Simulation summary

Formula	Space group	Case	Theory	Remark	Result
Ag7 Mn1	P1̄, triclinic	-	r²SCAN	-	average DOS within approximately ±0.4 eV of the Fermi level 0.321 states/eV per atom; spin polarization P close to the Fermi level -20.51 %; largest single-site spin moment (m_max) 4.330 μ_B
As2 La1 O8 Sr1	I4̄, tetragonal	-	HSE06	-	average DOS within approximately ±0.4 eV of the Fermi level 0.608 states/eV per atom
Sr3ZnN	R-3m	-	r²SCAN	-	average DOS within approximately ±0.4 eV of the Fermi level 0.708 states/eV per atom
Hf2 N7 Ti1 Zr4	Cm, monoclinic	neutral V_{N} (site 6 of 7), 42-site supercell	r2SCAN+SOC	-	average DOS within approximately ±0.4 eV of the Fermi level 0.346 states/eV per atom
Ca2 Pd3 Sn2	R3m, rhombohedral	-	MS-PBEl	-	average DOS within approximately ±0.4 eV of the Fermi level 0.489 states/eV per atom
Mo2 Rh1 V3	P4/mmm, tetragonal	-	PBEsol	-	average DOS within approximately ±0.4 eV of the Fermi level 0.902 states/eV per atom
Ag1 Bi2 Pt1	P3̄m1, trigonal	-	PBEsol	-	average DOS within approximately ±0.4 eV of the Fermi level 0.386 states/eV per atom
CaGaSn	P63/mmc	-	PBEsol	-	average DOS within approximately ±0.4 eV of the Fermi level 0.192 states/eV per atom
As1 Ca2 Cu2 Sb1	P6̄m2, hexagonal	neutral V_{Cu} (next to 3 Sb), 24-site supercell	r²SCAN	doubtful: the average over energy may be far from the value at the Fermi level itself, and can even change the other way	average DOS within approximately ±0.4 eV of the Fermi level 0.125 states/eV per atom
Ru5 Si3	Pbam, orthorhombic	Ge_{Si} (8-fold site), 1 in every 12 substituted	HSE06	-	average DOS within approximately ±0.4 eV of the Fermi level 0.439 states/eV per atom
Hf1 Rh2 Zn1	P4/mmm, tetragonal	neutral V_{Zn}, 32-site supercell	r2SCAN+SOC	-	average DOS within approximately ±0.4 eV of the Fermi level 0.206 states/eV per atom
Fe2Co2Pt	R3m	neutral Fe-on-Pt antisite, 35-atom cell	PBEsol	-	average DOS within approximately ±0.4 eV of the Fermi level 1.109 states/eV per atom; spin polarization P close to the Fermi level -48.81 %; total magnetic moment per cell 64.56 μ_B; largest single-site spin moment (m_max) 2.720 μ_B
Co1 In4	R3̄m, rhombohedral	-	r²SCAN	-	average DOS within approximately ±0.4 eV of the Fermi level 0.438 states/eV per atom
Pt2 S3 Se2 Ta1 Te1	Cm, monoclinic	-	vdW-DF3-opt1	-	average DOS within approximately ±0.4 eV of the Fermi level 0.304 states/eV per atom
Mo3 N4 Ti5	Pmm2, orthorhombic	neutral V_{Ti} (site 2 of 5), 24-site supercell	r2SCAN+SOC	-	average DOS within approximately ±0.4 eV of the Fermi level 0.585 states/eV per atom
Ni2 Y1 Zn3	P6/mmm, hexagonal	neutral Zn_{Y}, 36-site supercell	r2SCAN+rVV10	-	average DOS within approximately ±0.4 eV of the Fermi level 0.577 states/eV per atom
Cu1 Sb1 Se1	P2₁3, cubic	Mn_{Sb}, 1 in every 8 substituted	LDA	-	average DOS within approximately ±0.4 eV of the Fermi level 0.397 states/eV per atom; spin polarization P close to the Fermi level -7.82 %; total magnetic moment per cell 4.657 μ_B; largest single-site spin moment (m_max) 4.325 μ_B
Au2 Cu3 Pt2	P1̄, triclinic	In_{Au}, 1 in every 8 substituted	r²SCAN	-	average DOS within approximately ±0.4 eV of the Fermi level 0.385 states/eV per atom
Al2 Co9 V1	P4/mmm, tetragonal	neutral v_{Al}, 48-site supercell	r²SCAN	doubtful	average DOS within approximately ±0.4 eV of the Fermi level 0.713 states/eV per atom; spin polarization P close to the Fermi level -55.60 %; total magnetic moment per cell 45.61 μ_B; largest single-site spin moment (m_max) 1.634 μ_B
VCr2CoRh4	I4/mmm	-	r²SCAN	doubtful	average DOS within approximately ±0.4 eV of the Fermi level 1.111 states/eV per atom; spin polarization P close to the Fermi level 14.25 %; largest single-site spin moment (m_max) 2.326 μ_B
Cr1 Pd3	Fmmm, orthorhombic	neutral V_{Pd} (site 1 of 3), 32-site supercell	HSEsol	-	average DOS within approximately ±0.4 eV of the Fermi level 0.548 states/eV per atom; spin polarization P close to the Fermi level -18.51 %; total magnetic moment per cell 2.041 μ_B; largest single-site spin moment (m_max) 3.710 μ_B
Cu5 Pt2 Rh1	I4/mmm, tetragonal	neutral Rh_{Cu} (next to 6 Cu, 4 Pt and 2 Rh), 32-site supercell	r²SCAN	-	average DOS within approximately ±0.4 eV of the Fermi level 0.803 states/eV per atom
Ba1 Ir2	P4₃32, cubic	Cu_{Ir}, 1 in every 16 substituted	vdW-DF3-opt1	-	average DOS within approximately ±0.4 eV of the Fermi level 0.632 states/eV per atom
In6 N1 P1 Sb4	Pmm2, orthorhombic	-	r²SCAN	-	average DOS within approximately ±0.4 eV of the Fermi level 0.094 states/eV per atom